{"formula": "Mn6Fe6Co2Ni", "sg": "Cm", "xc": "MACE-MPA-0 (machine-learned potential)", "polycrystalline shear modulus in the Voigt-Reuss-Hill approximation [GPa]": 77.13, "E_VRH [GPa]": 193.4, "highest zone-center phonon frequency of the computed cell [cm-1]": 234.3, "enthalpy of mixing ΔH_mix from the R3m end members Mn2Fe2Ni and Mn2Fe2Co [meV atom⁻¹]": 3.156, "Poisson's ratio νH in the Hill approximation": 0.254, "vL (polycrystal) [km/s]": 5.215}
{"formula": "In5GaSb6", "sg": "C2", "xc": "GGA-PBEsol", "polycrystalline shear modulus in the Voigt-Reuss-Hill approximation [GPa]": 21.73, "E_VRH [GPa]": 55.98, "Poisson's ratio νH in the Hill approximation": 0.288, "HV (empirical estimate) [GPa]": 3.281, "vL (polycrystal) [km/s]": 3.589, "aggregate shear-wave velocity VS [km/s]": 1.958}
{"formula": "PtGeS2Se", "sg": "C2/m", "xc": "rVV10", "polycrystalline shear modulus in the Voigt-Reuss-Hill approximation [GPa]": 12.88, "E_VRH [GPa]": 34.04, "Poisson's ratio νH in the Hill approximation": 0.321}
{"formula": "AlInB4SbAs5", "sg": "Cm", "xc": "PET-OMAD-S (machine-learned potential)", "polycrystalline shear modulus in the Voigt-Reuss-Hill approximation [GPa]": 54.55, "E_VRH [GPa]": 136.5, "highest zone-center phonon frequency of the computed cell [cm-1]": 643.6, "Poisson's ratio νH in the Hill approximation": 0.252, "HV (empirical estimate) [GPa]": 8.238, "vL (polycrystal) [km/s]": 5.548}